Calculations on PdZn3 in Cmcm with r²SCAN yield an electron-phonon coupling parameter of 0.476 and an electron mean free path at 300 K of 10.22 nm.
With PBEsol, we obtain for AgCuSn in Cc (constrained to the AgCuAl lattice) an electron-phonon coupling parameter of 0.252 and an electron mean free path at 300 K of 16.77 nm.
Calculations on Ta3Ru in Pm-3n with PBEsol yield an electron-phonon coupling parameter of 0.394 and an electron mean free path at 300 K of 5.317 nm.
With r²SCAN, we obtain for Nb3W5 in Cmmm an electron-phonon coupling parameter of 0.209 and an electron mean free path at 300 K of 21.49 nm.
With r²SCAN, we obtain for MoRh2 in Cmcm an electron-phonon coupling parameter of 0.505 and an electron mean free path at 300 K of 4.579 nm.
With PBEsol, we obtain for MgAl5 in P-62m (on the lattice of MgGa5) an electron-phonon coupling parameter of 0.691 and an electron mean free path at 300 K of 10.28 nm.
Calculations on CsCl-type ruthenium monoaluminide (biaxially strained by -0.5% in the (110) plane) with PBEsol yield an electron-phonon coupling parameter of 0.355 and an electron mean free path at 300 K of 9.153 nm.
With r²SCAN, we obtain for Ir2GeSb in Pmc21 an electron-phonon coupling parameter of 0.216 and an electron mean free path at 300 K of 14.02 nm.
With PBEsol, we obtain for HfZr3C4 in Cmmm an electron-phonon coupling parameter of 0.175 and an electron mean free path at 300 K of 21.63 nm.
Calculations on TaNbAsP in Imm2 with PBEsol (remark: doubtful) yield an electron-phonon coupling parameter of 0.054 and an electron mean free path at 300 K of 41.43 nm.
With r²SCAN, we obtain for WTaMo4 in Cmmm an electron-phonon coupling parameter of 0.277 and an electron mean free path at 300 K of 16.42 nm.
With r²SCAN, we obtain for TiWCu in P4/nmm (+3.6% biaxial strain in the (110) plane, other dimensions held) an electron-phonon coupling parameter of 0.298 and an electron mean free path at 300 K of 7.831 nm.